Computed values

crystal, system, functional, remark, result
isolated system of one neutral scandium atom and one neutral zinc atom, "lowest electronic state found, relative to the separated-atom limit", scalar-relativistic LDA, not checked against measurements, interaction energy at a separation of 0.2 Å 11525.1 eV; interaction energy at a separation of 0.25 Å 7011.5 eV; interaction energy at a separation of 0.3 Å 4513.5 eV; interaction energy at a separation of 0.35 Å 3067.7 eV; interaction energy at a separation of 0.4 Å 2184.1 eV; interaction energy at a separation of 0.45 Å 1588.4 eV
isolated system of one neutral fluorine atom and one neutral iron atom, "lowest electronic state found, relative to the separated-atom limit", scalar-relativistic PBE0, not checked against measurements, interaction energy at a separation of 1.5 Å -3.360 eV
isolated system of one neutral manganese atom and one neutral zinc atom, "lowest electronic state found, relative to the separated-atom limit", scalar-relativistic CCSD(T), not checked against measurements, interaction energy at a separation of 0.25 Å 8034.6 eV; interaction energy at a separation of 0.3 Å 5203.2 eV; interaction energy at a separation of 0.35 Å 3562.1 eV; interaction energy at a separation of 0.4 Å 2498.5 eV; interaction energy at a separation of 0.45 Å 1716.8 eV; interaction energy at a separation of 0.5 Å 1204.4 eV
isolated system of one neutral nitrogen atom and one neutral barium atom, "lowest electronic state found, relative to the separated-atom limit", scalar-relativistic r²SCAN, not checked against measurements, interaction energy at a separation of 0.5 Å 783.0 eV; interaction energy at a separation of 0.6 Å 447.1 eV; interaction energy at a separation of 0.7 Å 272.0 eV; interaction energy at a separation of 0.8 Å 171.0 eV; interaction energy at a separation of 0.9 Å 106.5 eV; interaction energy at a separation of 1 Å 64.47 eV
an isolated pair of neutral Ca and Ga atoms, "lowest electronic state found, relative to the separate atoms", scalar-relativistic CCSD(T), not checked against measurements, interaction energy at a separation of 1.1 Å 67.10 eV; interaction energy at a separation of 1.2 Å 45.46 eV; interaction energy at a separation of 1.3 Å 31.25 eV; interaction energy at a separation of 1.4 Å 21.91 eV; interaction energy at a separation of 1.5 Å 15.69 eV; interaction energy at a separation of 1.6 Å 11.37 eV
isolated system of one neutral antimony atom and one neutral tantalum atom, "lowest electronic state found, relative to the separated-atom limit", scalar-relativistic LDA, "not checked against measurements; lacks spin-orbit coupling, which matters here", interaction energy at a separation of 1.8 Å 6.154 eV; interaction energy at a separation of 2 Å -0.812 eV; interaction energy at a separation of 2.2 Å -3.613 eV; interaction energy at a separation of 2.4 Å -4.337 eV
an isolated pair of neutral Ar and K atoms, "lowest electronic state found, relative to the separate atoms", scalar-relativistic LDA, not checked against measurements, interaction energy at a separation of 2.8 Å 0.097 eV; interaction energy at a separation of 3 Å 0.024 eV; interaction energy at a separation of 3.25 Å -0.012 eV; interaction energy at a separation of 3.5 Å -0.025 eV
isolated neutral He–He atom pair, "lowest electronic state found, relative to the separated-atom limit", scalar-relativistic PBE0, the same calculation in r2SCAN missed its lab check on noble gases' repulsion below 80 eV, interaction energy at a separation of 2 Å 0.047 eV; interaction energy at a separation of 2.2 Å 0.015 eV
isolated system of one neutral titanium atom and one neutral tantalum atom, "lowest electronic state found, relative to the separated-atom limit", scalar-relativistic LDA, not checked against measurements, interaction energy at a separation of 0.7 Å 623.3 eV; interaction energy at a separation of 0.8 Å 357.1 eV; interaction energy at a separation of 0.9 Å 207.7 eV
isolated system of one neutral helium atom and one neutral fluorine atom, "lowest electronic state found, relative to the separated-atom limit", scalar-relativistic CCSD(T), not checked against measurements, interaction energy at a separation of 2 Å 0.065 eV; interaction energy at a separation of 2.2 Å 0.020 eV
isolated system of one neutral tantalum atom and one neutral gold atom, "lowest electronic state found, relative to the separated-atom limit", scalar-relativistic r²SCAN, not checked against measurements, interaction energy at a separation of 0.45 Å 7607.0 eV; interaction energy at a separation of 0.5 Å 5344.1 eV; interaction energy at a separation of 0.6 Å 2708.2 eV; interaction energy at a separation of 0.7 Å 1485.2 eV; interaction energy at a separation of 0.8 Å 850.6 eV; interaction energy at a separation of 0.9 Å 502.0 eV
isolated system of one neutral silicon atom and one neutral scandium atom, "lowest electronic state found, relative to the separated-atom limit", scalar-relativistic Hartree-Fock, not checked against measurements, interaction energy at a separation of 0.15 Å 10330.2 eV; interaction energy at a separation of 0.2 Å 5918.4 eV; interaction energy at a separation of 0.25 Å 3743.9 eV; interaction energy at a separation of 0.3 Å 2572.9 eV; interaction energy at a separation of 0.35 Å 1800.5 eV; interaction energy at a separation of 0.4 Å 1265.9 eV